Calculated properties

the gas-phase dissociative ionization e⁻ + SiF4(NHMe2) → SiF3(NHMe2)⁺ + F + 2 e⁻; CCSD(T)//ωB97X-D3(BJ) (remark: not checked against measurements); Eth (thermochemical, 0 K) 11.85 eV
formation of [BH2]⁻ together with rearranged [NiPr2]⁺ by electron impact on BH2(NiPr2)(g); r²SCAN-D4//ωB97X-D3(BJ) (remark: not checked against measurements; a ground state's spin is unsure); Eth (thermochemical, 0 K) 9.48 eV
gas-phase dissociative ionization e⁻ + PMe2(NEt2) → PMe2 + NEt2⁺ (rearranged) + 2 e⁻; CCSD(T)//ωB97X-D3(BJ) (remark: not checked against measurements); Eth (thermochemical, 0 K) 8.09 eV
gas-phase dissociative ionization e⁻ + Mo(CO)5(SMe2) → Mo(CO)5⁺ + Me2S + 2 e⁻; B2GP-PLYP-D3(BJ)//ωB97X-D3(BJ) (remark: not checked against measurements); Eth (thermochemical, 0 K) 10.00 eV